Computed values

Calculations on ordered Hg0.25Cd0.5Zn0.25Sb [I212121] with AMSET without the carriers' screening of phonons (r²SCAN's bands fitted to HSE06's, with spin-orbit coupling) yield an AMSET thermopower at 600 K for 10¹⁹ cm⁻³ hole doping of 426 μV K⁻¹, a Fröhlich scattering rate for holes in the pristine material at 600 K of 46.5 per ps and a relative contribution of polar optical phonons to hole scattering in the pure crystal at 600 K of 48 %. With AMSET without the carriers' screening of phonons (r²SCAN's bands fitted to HSE06's, with spin-orbit coupling), we obtain for BaCu2SiTe4 [Cc] (temperature: 600, bands: hse06, carriers: holes, doping: 19) an AMSET thermopower at 600 K for 10¹⁹ cm⁻³ hole doping of 346 μV K⁻¹, a maximum p-type power factor at 600 K from AMSET of 9.4 μW/(cm K²), a doping-optimised p-type AMSET power factor along the most favourable axis at 600 K of 12.5 μW/(cm K²), a best-to-worst-axis S²σ ratio at 600 K from AMSET, at the hole concentration that maximises the best-axis S²σ of 2.0 and a figure of merit zT at 600 K and optimal hole doping, using an assumed value of κ_l of 0.38. With AMSET without the carriers' screening of phonons (r²SCAN's bands fitted to HSE06's, with spin-orbit coupling), we obtain for stannite-type Cu2ZnSiTe4 (temperature: 600, bands: hse06, carriers: holes, doping: 19) an AMSET thermopower at 600 K for 10¹⁹ cm⁻³ hole doping of 346 μV K⁻¹, a maximum p-type power factor at 600 K from AMSET of 30.7 μW/(cm K²), a doping-optimised p-type AMSET power factor along the most favourable axis at 600 K of 31.0 μW/(cm K²), a best-to-worst-axis S²σ ratio at 600 K from AMSET, at the hole concentration that maximises the best-axis S²σ of 1.0 and a figure of merit zT at 600 K and optimal hole doping, using an assumed value of κ_l of 1.04. With AMSET without the carriers' screening of phonons (r²SCAN's bands fitted to HSE06's, with spin-orbit coupling), we obtain for RaBaCe2As4 [Imma] (temperature: 600, bands: hse06, carriers: holes, doping: 19) an AMSET thermopower at 600 K for 10¹⁹ cm⁻³ hole doping of 512 μV K⁻¹, a maximum p-type power factor at 600 K from AMSET of 18.1 μW/(cm K²), a doping-optimised p-type AMSET power factor along the most favourable axis at 600 K of 19.1 μW/(cm K²), a best-to-worst-axis S²σ ratio at 600 K from AMSET, at the hole concentration that maximises the best-axis S²σ of 1.1 and a figure of merit zT at 600 K and optimal hole doping, using an assumed value of κ_l of 0.73.